With GGA-PBEsol, we obtain for Hf2Ti2N3 (space group I4/mmm) a volume of 11.9 Å³ per atom.
Calculations on Th4N4BrCl3 (space group I4mm) with GGA-PBEsol (remark: without LO-TO splitting) yield a highest phonon wavenumber at q = 0 (without LO–TO splitting) of 659 cm-1.
With r2SCAN meta-GGA, we obtain for BaSrZnSb2 (space group Cmc2_1) a softest optical mode frequency at q = 0 (negative if unstable) of 52.85 cm-1, an isotropic average of the lattice thermal conductivity tensor at room temperature of 1.281 W m-1 K-1 and an average lattice thermal conductivity of the isotopically pure crystal at room temperature of 1.285 W m-1 K-1.
Calculations on CaPb3 (space group Pm-3m) with HSE06 hybrid DFT yield a calculated band-gap energy of 0.00 eV. When it is measured, the band gap is 0 eV (L1_2, a metal, no gap).
With TASK, we obtain for Mg2CdZn2S5 (space group I-4m2) an electron effective mass m* of 0.28 mₑ.
With HSE06 hybrid DFT, we obtain for Pb5Sb2OTe (space group P4/mmm) a DOS within ~0.2 eV of E_F of 0.104 states/eV per atom.
Calculations on Ra2AsPH2 (space group Pm) with r2SCAN meta-GGA yield a ρ of 5.526 g/cc, a mean NN distance of 1.986 Å, an average distance between each As atom and its closest neighbour of 1.540 Å and an average distance between each P atom and its closest neighbour of 1.442 Å.
With r²SCAN+D3(BJ), we obtain for Al2In2PAsSb2 (space group Fmm2) (-2% [100] uniaxial strain) a volume of 27.3 Å³ per atom.
With HSE06 hybrid DFT, we obtain for CaMnF6 (space group R-3) (-4.5% uniaxial strain along [0001], other dimensions held) a mean NN distance of 1.854 Å, a minimum first-shell coordination distance d_min of Ca of 2.256 Å and a longest Ca bond length in the first coordination shell of 2.256 Å.
With OFR2, we obtain for BaHN (space group I4mm) an electron effective mass m* of 0.45 mₑ.
Calculations on NbRh2Cu (space group Fm-3m) with DFT-LDA yield a DOS within ~0.2 eV of E_F of 0.268 states/eV per atom and a ⟨v_F⟩ of 4.661 10⁵ m/s.
Calculations on CaZr2Pt2 (space group I4/mmm) with HSEsol yield a volume of 22.5 Å³ per atom.